We ran harmonic transition-state theory on RPBE//rev-vdW-DF2 on WO2Cl2* → WO2Cl* + Cl* on Si-terminated tetragonal WSi2(112) with 14.5 preadsorbed Si atoms/nm² (supercell area of 1.24 nm²) (remark: the search may have missed a lower arrangement of the layer; may be too fast, as any rise to the separated fragments isn't counted) and found that its log₁₀ of the surface reaction probability per collision from the gas phase at 300 °C is -3.1.
When the gas-phase silylation RuF5 + Si2Cl6 → Ru(SiCl3)F4 + SiCl3F is calculated with CCSD(T)//ωB97X-D3(BJ) (remark: not checked against measurements; a species has a lower, rearranged form), the ΔH_rxn at 298 K is -312.8 kJ mol⁻¹.
When gaseous WCl5(py) (name: pentachloro(pyridine)tungsten) is calculated with r2SCAN-D4//ωB97X-D3(BJ) (remark: not checked against measurements), the vertical ionisation energy (VIE) is 7.64 eV, the adiabatic ionisation energy is 7.54 eV, the EA_v is 2.63 eV, the adiabatic electron affinity EA_ad is 2.98 eV and the vertical electron detachment energy of the anion is 3.11 eV.
When a complex of substitutional aluminum on the silicon site and antisite silicon on the nitrogen sublattice in β-silicon nitride in P6_3/m (N site in a shell of 3 Si, mean radius 1.73 Å, charge states +3 and +2 with net moments of 1 μB and 0 μB respectively, the +3 state being metastable) is calculated with HSE06 (remark: it has rearranged away from the named sites; one charge is never the lowest (negative U); such barriers missed their lab check, and real ones can be far lower), the classical hole capture barrier at charge +2 from the configuration coordinate diagram is 0.21 eV and the Marcus barrier for hole capture in charge state +2 is 0.21 eV.
We ran r2SCAN ΔSCF on r2SCAN+rVV10 geometries on a surface Zr atom (bonded to 6 O, and to N of the adsorbate; 0.8 Å below the adsorbate-free surface's top heavy atom; one of 2 alike) beside intact adsorbed Zr(NEtMe)4 on clean (-111) face of ZrO2 in the monoclinic phase (surface coverage 0.75 nm⁻²) (remark: its lab check passed, but had no case like this; its calibration, in a metal, may not carry over; less sure for a transition metal in a compound) and found that its Zr 3d5/2 BE (vs. E_vac of the adsorbate-free surface, one-point calibration to experiment) is 186.44 eV.
We ran r2SCAN-D4//ωB97X-D3(BJ) on the gas-phase dissociative electron attachment e⁻ + Hf(NiPr2)(OMe)3 → Hf(OMe)3 + NiPr2⁻ (remark: not checked against measurements) and found that its thermodynamic threshold energy at 0 K is 3.04 eV.
We ran PBEsol on an individual Mn atom on the (0001) surface of Ti (remark: the program warned about an electronic state; functionals disagree on its spin) and found that its adatom–Ti bond length (shortest) at the lowest-barrier diffusion transition state is 2.56 Å, its elevation above the unadsorbed surface's outermost atom at the activated state of the easiest hop is 1.91 Å and its absolute Hirshfeld spin moment of the adatom at the saddle point of the easiest hop is 3.85 Bohr magnetons.
We ran harmonic transition-state theory on optB88-vdW//rev-vdW-DF2 on Si3H8* → SiH3SiH2* + SiH3* on CoSi2(111) with Si termination and a PF3 precoverage of 1.8 per nm² (supercell area of 1.12 nm²) (remark: the same calculation in rev-vdW-DF2 missed its lab check on clean surfaces' barriers) and found that its log₁₀ of the forward rate constant kf (s⁻¹) at 200 °C is 1.2, its log₁₀ of the forward rate constant kf (s⁻¹) at 300 °C is 2.9, its log₁₀ of the forward rate constant kf (s⁻¹) at 400 °C is 4.2 and its log10 of the reactive uptake coefficient at 300 °C, excluding site blocking by the layer is -7.2.
When an oxygen vacancy close to the interface between amorphous SiO2 and (-201) β-Ga2O3 (1.5 Å into the amorphous SiO2 from interface 1, total charge +1, reaction: among the atoms of Si-H-Si, a step that breaks Ga-O, O-Si and Si-H and forms Ga-O, Ga-O and O-H) is calculated with r2SCAN + transition-state theory with a kT/h prefactor (remark: one path at one site in one model; a more direct path may be much lower; may include a change elsewhere in the stack; not checked against measurements), the log10 of the zero-point-energy-corrected forward reaction frequency in Hz (s⁻¹) at 125 °C is -23.0, the log10 of the zero-point-energy-corrected forward reaction frequency in Hz (s⁻¹) at 400 °C is -8.1, the log10(k_rev/s⁻¹) with zero-point energy correction at 125 °C is -4.0 and the log10(k_rev/s⁻¹) with zero-point energy correction at 400 °C is 3.2.
When a V_O–2H complex near the o-Hf0.5Zr0.5O2(100)/a-SiO2 interface (d_int = 0.6 Å (in a-SiO2, from interface #1)) is calculated with HSE06 (remark: one site in one model; shallow levels aren't counted; the passivant doesn't stay bonded at the defect; includes a wider rearrangement of the stack), the stable charge state (EF at VBM of orthorhombic Hf0.5Zr0.5O2) is 4 e and the lowest-formation-energy charge state at the CBM of orthorhombic Hf0.5Zr0.5O2 is 0.00 e.
When an O atom (neighbours Zn at 2.05 Å (which has 4 O), Zn at 2.10 Å (4 O), In at 2.13 Å (3 O), In at 2.16 Å (5 O); 3.5 Å from the defect) at an O vacancy holding one H (charge 0; as H on metal; the missing O was bonded to 3 In and 1 Zn; nearest metals In at 1.9 Å, In at 2.4 Å, Zn at 2.5 Å, In at 2.6 Å and Zn at 3.6 Å) in a-InGaZnO (In:Ga:Zn = 4:2:3) is calculated with HSE06 on r2SCAN geometries (remark: a learned potential made the glass; it may ionize in a larger cell; this form is never the stable one in HSE06), the local s spin magnetization inside the PAW sphere is 0.007 electrons and the p-electron spin moment of the atom within its PAW sphere is 0.055 electrons.
When the reaction Ru(CH3)Cp(CO)2* → Ru(CH3)Cp(CO)* + CO* on Ru(0001) precovered with 6.3 CH3 per nm² (supercell area of 1.59 nm²) is calculated with r2SCAN+rVV10//rev-vdW-DF2 (remark: the same calculation in rev-vdW-DF2 missed its lab check on clean surfaces' barriers; the layer rearranges into a higher form than its reference, and a lower one may exist; the search may have missed a lower arrangement of the layer; any barrier to entering the layer is left out), the saddle-point energy with respect to the gaseous reactant is -1.29 eV.
We ran RPBE on r2SCAN geometries on vacancy-mediated migration of indium in tantalum nitride in P-6m2 (N-substitutional, in a pair with V_N, rich limits at Δμi = 0 or zero vacancy formation energy, whichever is reached first, without other compounds) (remark: the same calculation in r2SCAN missed its lab check; may not be converged with the cell's size; a structure wasn't relaxed in its final electronic state; diffusion in real samples may be far faster) and found that its activation energy for diffusion including vacancy formation in the tantalum-rich limit is 5.19 eV and its activation energy for diffusion including vacancy formation in the nitrogen-rich limit is 7.08 eV.
When non-polar orthorhombic (Pbcn) ZrO2 with Sc on 12.5% of the cation sites and W on 6.25% of the cation sites (stress-free, one quasi-random Zr26Sc4W2O64 cell) is calculated with r2SCAN+rVV10, the effective coordination number (ECN) of Sc is 5.7, the mean bond length at Sc sites is 2.103 Å, the effective coordination number (ECN) of Zr is 5.6, the mean bond length at Zr sites is 2.090 Å, the effective coordination number (ECN) of W is 5.2 and the mean bond length at W sites is 1.890 Å.
We ran r2SCAN on a complex of substitutional aluminum on the hafnium site and substitutional sulfur on the oxygen site in m-hafnium oxide (charge +3, at a 3-fold site of O, C1 symmetry, local vibrational mode: the highest of 2, mainly a stretch of O-S) (remark: its lab check passed, but had no case like this) and found that its harmonic frequency shift Δω for ³⁴S relative to ³²S at the defect's sulfur site is -7.5 cm⁻¹ and its Δω_harm (¹⁶O → ¹⁸O at an O site 1.56 Å from the defect S) is -35.5 cm⁻¹.
When the reaction of Ni(acac)2 with SiCl4 in the gas phase to give Ni(acac)Cl and SiCl3OC(CH3)(CHC(CH3)(O)) (acac: acetylacetonate) is calculated with r2SCAN-D4//ωB97X-D3(BJ) (remark: not checked against measurements; a ground state's spin is unsure), the ΔH_rxn at 298 K is 51.7 kJ mol⁻¹.